Simulation summary

Formula & Space group & Case & Theory & Remark & Calculated band gap [eV] \\
\hline
La3BN4 & R-3c & - & DD-r²SCANH with spin-orbit coupling & - & 2.25 \\
orthorhombic CuKSe$_{4}$Y$_{2}$ & Cmcm, #63 & - & HSE06 hybrid DFT & - & 1.78 \\
cubic Al$_{3}$Li$_{2}$Zn$_{3}$ & F$\bar{4}$3m, #216 & - & r2SCAN meta-GGA & - & 0.00 \\
monoclinic FeHPO$_{4}$·H$_{2}$O & P2$_{1}$, #4 & - & r²SCAN+U & - & 3.53 \\
trigonal ordered Mg$_{0.5}$Cd$_{0.5}$Se & P3m1, #156 & - & HSEsol & - & 2.27 \\
TmLuO3 & R-3 & - & r2SCAN meta-GGA & 4f levels left out & 4.87 \\
tetragonal Cl$_{6}$Rb$_{2}$Sb & P4/mmm, #123 & - & DFT (PBE) & - & 0.00 \\
monoclinic Cs$_{2}$NaS$_{4}$Ta & P2$_{1}$/m, #11 & - & r2SCAN meta-GGA & - & 3.18 \\
cubic Ag$_{3}$NaS$_{2}$ & Fd$\bar{3}$m, #227 & - & DD-RSH-CAM with spin-orbit coupling & - & 2.32 \\
cubic B$_{4}$LaOs$_{4}$ & F$\bar{4}$3m, #216 & - & DFT (PBE) & - & 0.00 \\
BaBe2N2 & I4/mcm & - & r²SCANh & - & 2.24 \\
rhombohedral Ba$_{2}$O$_{6}$SbTl & R$\bar{3}$, #148 & - & HSE06 hybrid DFT & - & 1.52 \\
tetragonal Pb$_{2}$Te$_{4}$Th & I$\bar{4}$2d, #122 & spin-unpolarized & r²SCAN+rVV10 & - & 1.26 \\
LiTl2VCl6 & P-3m1 & - & r²SCAN+U+rVV10 & - & 1.49 \\
trigonal BeLiNbO$_{3}$ & P3m1, #156 & - & r2SCAN meta-GGA & - & 2.30 \\
orthorhombic MgO$_{4}$ & Pna2$_{1}$, #33 & - & r²SCAN+rVV10 & - & 1.00 \\